Calculations on the Sc_{In} defect in rhombohedral AgInSe2 in R-3m (sublattice concentration 1/7) with DFT (PBEsol) yield a substitution energy E_sub of -2.65 eV.

With DFT (PBEsol), we obtain for the N_{O} defect (site 2 of 3) in trigonal Ag6Mo2O7F3Cl in P3m1 (sublattice concentration 1/14) a substitution energy E_sub of 3.70 eV.

With DFT-LDA, we obtain for the Ag_{Pt} defect in rhombohedral Pt2PdSi4 in R-3m (sublattice concentration 1/8) (remark: doubtful: it includes the strain energy of another functional's geometry) a substitution energy E_sub of 2.54 eV.

With r2SCAN meta-GGA, we obtain for the C_{As} defect in tetragonal In4P2AsSb in I-4 (sublattice concentration 1/5) a substitution energy E_sub of 3.50 eV.

Calculations on the Ni_{Co} defect in monoclinic CaCoGa4 in P2_1/m (sublattice concentration 1/4) with GAM (remark: doubtful: it includes the strain energy of another functional's geometry) yield a substitution energy E_sub of -0.71 eV.

With r2SCAN meta-GGA, we obtain for the Au_{Nb} defect in trigonal Ba3SrNb2O9 in P-3m1 (sublattice concentration 1/4) (remark: doubtful: two programs disagree under PBEsol) a substitution energy E_sub of 10.87 eV.

With r2SCAN meta-GGA, we obtain for the Mo_{Ge} defect in chalcopyrite MgGeAs2 (sublattice concentration 1/8) a substitution energy E_sub of 1.58 eV.

Calculations on the Cu_{Pt} defect in cubic PtAg3 in Pm-3m (sublattice concentration 1/8) with r2SCAN meta-GGA yield a substitution energy E_sub of 0.31 eV.

Calculations on the H_{O} defect (site 3 of 3) in β-SeO2 (sublattice concentration 1/16) with HSE06+D3(BJ) (remark: doubtful: it includes the strain energy of another functional's geometry) yield a substitution energy E_sub of 2.32 eV.

With MACE-MPA-0 (machine-learned potential), we obtain for the Sb_{P} defect (site 1 of 2) in hexagonal ZrP in P6_3/mmc (sublattice concentration 1/16) a substitution energy E_sub of 2.40 eV.

With r2SCAN+rVV10, we obtain for the As_{In} defect in CuAu-ordered CuInS2 in P-4m2 (sublattice concentration 1/8) a substitution energy E_sub of 2.55 eV.

With HSE06 hybrid DFT, we obtain for Sr substituting for Zr (6-fold site) in Zr3AlC2 MAX phase in P63/mmc (1 in 18) a substitution energy E_sub of 5.88 eV.

Calculations on Hf substituting for Ti (site 2 of 3) in MgTi5Ni6 in C2/m (1 in 10) with r2SCAN meta-GGA yield a substitution energy E_sub of 0.05 eV.

With r2SCAN meta-GGA, we obtain for the W_{Mn} defect (next to 4 Co and 4 Mn) in cubic Mn2CoAl in F-43m (sublattice concentration 1/16) (remark: doubtful) a substitution energy E_sub of 0.74 eV.

Calculations on Zr substituting for Nb in Nb2Zn3Ga in R-3m (1 in 8) with rVV10 yield a substitution energy E_sub of -0.42 eV.

Calculations on Al substituting for Ti in CaTi2O4 in Cmcm (1 in 12) with DFT (PBEsol) yield a substitution energy E_sub of 0.41 eV.